Simulation summary

crystal  symmetry  case  functional  remark  result
Ir(111), with a quarter layer of O in fcc hollows (2×2)  -  C atom (bonded to 3 C and Ir) of intact adsorbed (1,5-cyclooctadiene)(ethylcyclopentadienyl)iridium, coverage 0.98 per nm²  RPBE ΔSCF on r2SCAN+rVV10 geometries  its lab check passed, but had no case like this  C 1s BE (vs. EF, one-point calibration to experiment) 285.05 eV
clean NiSi(010) surface (indexed in Pnma with b as the shortest axis)  -  surface Ni atom (bonded to 4 Si, and to C and Ni of the adsorbate; 0.3 Å above the adsorbate-free surface's top heavy atom) beside intact adsorbed Ni(CO)4, coverage 0.89 per nm²  PBEsol ΔSCF on r2SCAN+rVV10 geometries  its lab check passed, but had no case like this; the thin slab distorts; the surface is metastable, as it has a lower form; partly dissociated, with a bond stretched by over 18%; its calibration, in a metal, may not carry over; at best metastable, as a reacted form is lower  Ni 2p3/2 BE (vs. EF, one-point calibration to experiment) 853.72 eV
β-Si3N4(10-10) (4.5 NH2/nm², 4.5 NH/nm²) after Cl substitution of 1.5 NH2/nm²  -  reaction NH2(surface) + HCl(g) → Cl(surface) + NH3(g), 1.32 nm² cell  RPBE//r2SCAN+rVV10  not checked against measurements  mean energy of reaction for building up this coverage from zero -0.31 eV; average reaction energy from 0.8 per nm² to this coverage -0.25 eV
beta-gallium sesquioxide  C2/m, monoclinic  pair made of a C-on-O substitution and the H interstitial, on the O site with 3 Ga neighbours at a mean 1.91 Å, net spin 0 μB at charge +1 and 1 μB at charge 0, in a metastable form at charge +1  r²SCAN  a lower electronic state was found; one charge is never the lowest (negative U); one vibration describes it poorly; such values missed their lab check  S (q = +1, from the q = 0 geometry) 25; effective phonon energy ħΩ in charge state +1, along the +1/0 configuration coordinate 77 meV; effective phonon energy ħΩ in charge state 0, along the +1/0 configuration coordinate 61 meV
nickel at the Σ13 (510) symmetric tilt boundary about the [001] axis in fcc copper  -  substituting for Cu, 3.07 solute atoms per nm²  PBEsol + Landauer transport  the same calculation in r2SCAN missed its lab check on pure metals' clean boundaries; the solute hardly binds there; the solute's site lies off the boundary plane; may not be converged  change in specific resistance relative to the clean grain boundary 0.057 fΩ m²; Sharvin-corrected specific resistance 0.169 fΩ m²; mean electron reflection probability 16.0 %; area-normalised Landauer conductance, G/A 0.9511 ×10¹⁵ S/m²
SiH4 adsorbed on Si-terminated tetragonal MoSi2(112) precovered with 1.8 C6H6 per nm²  -  1.65 nm² cell  RPBE//rev-vdW-DF2  the same calculation in rev-vdW-DF2 missed its lab check on clean surfaces; the clean surface's cell may differ in width  shift in adsorption energy vs. the clean surface (positive if weaker) 0.05 eV
α-Al2O3  R-3c  F on O's site next to Zr on Al's site, in its lowest form at each charge  DD-r2SCAN  the supercell may bias an open shell's anisotropy; not checked against measurements  lowest principal value of the force dipole tensor at defect charge q = -1, Fermi level at the top of the valence band (positive when it dilates the crystal) 15.1 eV; elastic dipole P_mid (intermediate eigenvalue, positive for outward expansion of the crystal), charge -1, EF = VBM 28.0 eV; maximum principal elastic dipole, charge -1, EF − E_VBM = 0 (positive for expansion) 39.6 eV
the gas-phase ligand exchange GeH4 + TiCl4 → GeH3Cl + TiHCl3  -  -  ωB97X-D3(BJ)  -  ΔSr(T = 298 K, P = 1 bar) 31.2 J/(mol K); ΔZPE of reaction -0.6 kJ mol⁻¹
initially bare tetragonal SrTiO3(001), SrO-ended, after replacing 14.9 O per nm² by S  -  reaction O(surface) + 1/2 S2(g) → S(surface) + 1/2 O2(g), 1.21 nm² cell  r2SCAN+rVV10  not checked against measurements; a rebuilt layer, which a real surface needn't reach; the slab may be too thin  mean energy of reaction for building up this coverage from zero 2.03 eV
uncovered (111) face of aluminum  -  C atom (bonded to H and 2 C; one of 2 alike) of intact adsorbed CoCp(CO)2, coverage 0.91 per nm²  r2SCAN+rVV10  partly dissociated, with a bond stretched by over 18%  C–H bond length 1.08 Å; smallest bonded C–C distance 1.36 Å; maximum C–C bond length 1.45 Å; height above the topmost non-hydrogen atom of the adsorbate-free surface 3.7 Å
ZnEt2 adsorbed on bare amorphous HfO2  -  coverage 0.84 per nm², intact  r2SCAN+rVV10  one small patch, and a learned potential made the glass; at best metastable, as a reacted form is lower in r2SCAN+rVV10  total Bader charge summed over the adsorbate atoms, net of nuclear charge 0.08 e; ΔE_vac on adsorption -0.08 eV
Si vacancy with 2 added H atoms near the HfSiO4/Si(001) interface  -  3.1 Å into the Si from interface 1, the upper (001) face of Si against HfSiO4  r²SCAN  one site in one model; includes a wider rearrangement of the stack; the defect moves or rebonds away from this site; not checked against measurements  passivation energy relative to H2 molecules (negative if exothermic) with the Fermi level at Si midgap -0.41 eV
a single C adatom on monolayer WS2  -  -  r2SCAN+rVV10  -  minimum adatom–S distance at the TS of the lowest-barrier hop 1.68 Å; height above the topmost atom of the clean surface at the saddle point of the lowest-barrier hop 1.22 Å; Bader charge at the transition state of the lowest-barrier hop -0.27 e; magnitude of the adatom's Hirshfeld spin moment at the transition state of the lowest-barrier hop 0.07 μB
the aqueous cleavage of the In-N bond of [In(OH)3-NH2]⁻ (a cluster model of InN in an alkali) by HF  -  3 further explicit waters, etchant at 1 mol/L, a path on which the metal first binds the new group  r2SCAN-D4/SMD//B3LYP-D4  this method missed its lab check; includes the metal's uptake of water; the metal may hold too few waters  activation free energy from the separated reactants to the first transition state (In–F bond formation) at 25 °C -77.4 kJ mol⁻¹
interstitial H near the interface of amorphous HfO2 on amorphous In2O3  -  3.2 Å into the amorphous In2O3 from interface 1, bonded to 1 O at charge +1, bonded to 1 In at charge -1  r²SCAN  one site in one model; one charge is only metastable; includes a wider rearrangement of the stack; the same calculation in HSE06 missed its lab check  (+1/0) charge transition level above the VBM of amorphous In2O3 5.56 eV
InAlP2  P-4m2, tetragonal  B-on-P substitution  DD-RSH-CAM  a further charge may be stable  maximum stable charge state, q_max 0.00 e; lower end of the stable charge-state range -2 e
the reaction AlH2(iPr-amd)* → AlH(iPr-amd)* + H* on Al/Cu-terminated θ-CuAl2(101)  -  iPr-amd: N,N'-diisopropylacetamidinate  r2SCAN+rVV10//rev-vdW-DF2  the same calculation in rev-vdW-DF2 missed its lab check  activation barrier relative to the adsorbed reactant 0.26 eV; transition-state energy referenced to the vapor-phase reactant -1.54 eV
amorphous Hf2Si2O5N2  -  reaction Si-O + NH3 → Si-NH2 + H-O of one molecule with one Si-O bond, at one 1.65 Å bond picked as typical, with the attacked Si bonded to 2 O and 2 N, and the leaving O to 1 Si and 2 Hf at angles of 85° and 133° to the bond, with the molecule beside it, before it reacts  r2SCAN+rVV10  a learned potential made the glass; other bonds change too  distance of the departing oxygen atom from the attacked silicon atom 1.68 Å; separation between the Si under attack and the incoming molecule's N 3.17 Å; internuclear distance r from the transferred H to the N of the attacking molecule 1.02 Å; separation between the departing oxygen and the hydrogen being transferred 2.39 Å
amorphous Ga-Zn oxide (Ga:Zn = 5:1)  -  Ga atom (bonded to 4 O; to 5 O without the defect; 2.32 Å from the defect) at an O vacancy (charge +2; the missing O was bonded to 3 Ga; nearest metals Ga at 2.3 Å, Ga at 2.3 Å, Ga at 2.9 Å, Ga at 3.0 Å and Zn at 3.3 Å)  r²SCAN  not checked against measurements; a learned potential made the glass; includes a lasting rearrangement of the glass; without the cell's charged background, about 0.2 eV higher per unit of positive charge; with the core hole its sign may differ  initial-state Ga 1s binding energy relative to the average for gallium in the defect-free film 0.64 eV; Ga 1s BE shift (initial state only, same atom, defective minus pristine) 0.35 eV
hydroxylated α-cristobalite SiO2(101) (single silanols, 4.9 OH/nm²)  -  band of the rock of CH3 bonded to Si (the highest in wavenumber of 3 such; 3 modes per cell) at the reacting site before the step O-SiMe3* + SiCl4 → O-SiCl3* + SiMe3Cl (earlier: SiMe3(NMe2) binds at O-H and loses NMe2 as HNMe2), 1.6 nm² cell  r2SCAN+rVV10  such values missed their lab check in r2SCAN+rVV10  intensity-weighted average harmonic wavenumber 856 cm^-1; harmonic vibrational frequency upon H-to-D isotopic substitution 753 cm^-1
aluminium nitride (AlN)  -  pair made of a B-on-Al substitution and a Hf-on-Al substitution, charge 0, spin 1/2, about C1 symmetry, nucleus: N with 4 Al at 1.89 to 1.92 Å, 3.54 Å from the atom with the most spin  r2SCAN on HSE06 geometries  in a test radical the isotropic part was over 25% off the all-electron value  ¹⁴N isotropic hyperfine coupling constant 23.2 MHz; dipolar hyperfine coupling T of ¹⁴N (A∥ = A_iso + 2T) 1.33 MHz
γ-InSe (R3m) with Br on 3.12% of the Se sites (5.3×10²⁰ cm⁻³)  -  bulk layered crystal, periodic array of neutral dopants, site beside 3 In (in its layer's upper half, along z), at the undoped r2SCAN+rVV10 lattice, site symmetry 3m, no spin-orbit coupling  LAK on r2SCAN+rVV10 geometries  not checked against measurements; another form is close in energy, and other methods may prefer it  doping-induced valence band edge shift (aligned at the host cores) -0.052 eV; valence-band-edge spectral weight after doping 98 %; Br share of the VB edge 0.7 %; change in CBM energy due to doping, with the host atom cores as reference -0.071 eV; retained spectral weight at the conduction band minimum (CBM) 98 %; proportion of the CBM wavefunction residing on Br 1.4 %
cubic Y2O3  Ia-3  Ca on Y's site next to Zr on Y's site, charge +1, spin 1/2, on the Y site with 6 O at a mean 2.28 Å and the Y site with 6 O at a mean 2.28 Å, about C1 symmetry, nucleus: Zr with 6 O at 2.07 to 2.22 Å, part of the defect, 5.59 Å from the atom with the most spin  PBEsol on HSE06 geometries  the isotropic part lacks core polarization  anisotropic component (A∥ − A_iso)/2 of the ⁹¹Zr hyperfine tensor -0.03 MHz
clean MgO(100) surface  -  surface Mg atom (bonded to 5 O; 2.2 Å below the adsorbate-free surface's top heavy atom) beside reacted NF3 (split into FN (on Mg and O) and 2 × F (on Mg)), coverage 0.71 per nm²  PBEsol ΔSCF on r2SCAN+rVV10 geometries  its lab check passed, but had no case like this; its calibration, in a metal, may not carry over; other products may be lower  Mg 2p3/2 core-level binding energy (CLBE, from the surface's pre-adsorption vacuum level, aligned to one measured peak) 53.49 eV